Calculated properties

| crystal | system | method | average polar distortion amplitude per anion, measured from the fluorite positions [angstrom] |
|---|---|---|---|
| vacancy-compensated La-doped Pca2₁ Hf0.75Zr0.25O2, La on 6.25% of cation sites and vacancies on 1.56% of O sites | stress-free, Hf23Zr7La2O63 SQS supercell, one configuration | r²SCAN+rVV10 | 0.277 |